Calculated properties

formula & space group & system & method & remark & result & experiment \\
\hline
La$_{8}$Mg$_{3}$NiMn$_{4}$O$_{24}$ & #148 & - & r²SCAN+rVV10 & - & formation energy per atom -3.18 eV per atom & - \\
GdBi(PO$_{4}$)$_{2}$ & #119 & - & r2SCAN meta-GGA & - & calculated smallest direct gap 4.70 eV & - \\
CsNa$_{2}$AuS$_{2}$ & #107 & - & HSE06 hybrid DFT & - & calculated smallest direct gap 3.81 eV; density ρ 4.03 g/cm^3; E$_{compound}$ − E$_{competing}$ phases 1 meV/atom & - \\
Sr$_{2}$VWO$_{6}$ & #87 & - & r²SCAN+U & - & largest site-resolved magnetic moment 1.49 μB; saturation magnetisation μ_0M_s 0.00 T; lowest energy among non-FM spin configurations, referenced to FM -28 meV per magnetic atom & - \\
NbPtBe & #189 & - & r2SCAN meta-GGA & - & atomic volume 13.7 Å³ per atom & - \\
CuVF$_{7}$ & #11 & - & r²SCAN+U & - & largest site-resolved magnetic moment 0.75 μB; saturation magnetisation μ_0M_s 0.00 T; lowest energy among non-FM spin configurations, referenced to FM -31 meV per magnetic atom & - \\
LaRu$_{4}$AlGe$_{3}$ & #107 & - & r2SCAN meta-GGA & - & calculated E$_{gap}$ 0.00 eV & - \\
Hg$_{2}$NiWO$_{6}$ & #44 & - & r2SCAN meta-GGA & - & formation energy per atom -1.21 eV per atom & - \\
NiPt$_{6}$Si & #225 & - & r2SCAN meta-GGA & - & magnetic moment 0.00 μB per atom & - \\
Cs3Mn4F12 & P4/mmm & - & r2SCAN meta-GGA & the magnetic order is undecided & magnetic moment 0.00 μB per atom & - \\
GdScCu$_{4}$ & #51 & - & DFT (PBE) & - & elastic shear modulus 21.4 GPa; E 58 GPa & - \\
MoOs$_{2}$Ir & #63 & - & r2SCAN meta-GGA & - & formation energy per atom -0.21 eV per atom & - \\
VW2S4Cl2 & P-3m1 & - & r²SCAN+rVV10 & - & formation energy per atom -1.16 eV per atom & - \\
Cs$_{2}$BaSrI$_{6}$ & #12 & - & r²SCAN+rVV10 & - & magnetic moment 0.00 μB per atom & - \\
BeAlF$_{5}$ & #85 & - & HSE06 hybrid DFT & - & calculated E$_{gap}$ 10.80 eV & - \\
CsVCl3 & P63/mmc & transition: Néel & r²SCAN+U+rVV10 fit to orders, mean field & - & molecular-field Néel point (fit to ordered spin states) 508 K & - \\
ZrTiAs & Pnma & - & DFT (PBEsol) & - & formation energy per atom -1.06 eV per atom & - \\
thortveitite-type manganese pyrovanadate & - & - & r2SCAN meta-GGA & - & density ρ 3.94 g/cm^3; cohesion energy 5.67 eV per atom & density 3.79 g/cm³ (thortveitite type, pycnometry) \\
BaIrSbF & #123 & - & r²SCAN, quasi-harmonic to first order & - & average linear CTE at 300 K (r2SCAN) 12.5 10⁻⁶/K; r²SCAN mean coefficient of linear thermal expansion (CLTE) between 300 and 1000 K 13.0 10⁻⁶/K; r2SCAN-calculated mean Grüneisen constant at 300 K 1.46 & - \\
Fe$_{5}$O$_{8}$ & #5 & - & r2SCAN meta-GGA & - & atomic volume 10.7 Å³ per atom & - \\
LuPtIn & #189 & - & r2SCAN meta-GGA & - & atomic volume 20.8 Å³ per atom & - \\
ScPt$_{2}$Be & #38 & - & r2SCAN meta-GGA & - & atomic volume 15.1 Å³ per atom & - \\
Mn$_{2}$(OH)$_{3}$Br & #166 & - & DFT (PBE) & - & largest site-resolved magnetic moment 4.18 μB; saturation magnetisation μ_0M_s 0.00 T; lowest energy among non-FM spin configurations, referenced to FM -39 meV per magnetic atom & - \\
Rb$_{2}$SF$_{6}$ & #7 & ion: Rb, by: vacancy, directions: 1 & a learned potential (on structures that it relaxed and DFT didn't) & - & diffusion barrier of rubidium vacancies along the easiest route, computed with a machine-learning force field (MLFF) 0.28 eV & - \\
Eu2ON & P4/mmm & - & HSE06 hybrid DFT & - & magnetic moment 3.25 μB per atom & - \\
Co$_{4}$Be & #164 & - & r2SCAN meta-GGA & - & density ρ 7.99 g/cm^3; E$_{compound}$ − E$_{competing}$ phases 69 meV/atom; cohesion energy 4.55 eV per atom; Fermi-level density of states 0.34 per eV per atom & - \\
AcCdInO$_{4}$ & #129 & - & r2SCAN meta-GGA & - & atomic volume 16.2 Å³ per atom & - \\
Rb2CdPdCl6 & Fm-3m & - & r²SCAN+rVV10 & - & E$_{compound}$ − E$_{competing}$ phases 52 meV/atom & - \\
GdMnSi & #129 & - & DFT (PBE) & - & density ρ 7.12 g/cm^3; E$_{compound}$ − E$_{competing}$ phases -2 meV/atom; cohesion energy 4.60 eV per atom; Fermi-level density of states 0.87 per eV per atom & - \\
Cu$_{2}$BeS$_{2}$ & #122 & - & HSE06 hybrid DFT & - & calculated E$_{gap}$ 2.17 eV & - \\
Sc$_{2}$ZrO$_{2}$S$_{2}$ & #194 & - & r2SCAN meta-GGA & - & magnetic moment 0.00 μB per atom & - \\
La$_{2}$ReN$_{3}$ & #71 & - & r2SCAN meta-GGA & - & density ρ 8.90 g/cm^3; Fermi-level density of states 0.54 per eV per atom & - \\